Calculated properties

| compound | space group | method | heat of formation [eV per atom] |
|---|---|---|---|
| tetragonal CoIrTi$_{4}$ | P4/mmm, tetragonal | PBEsol | -0.5 |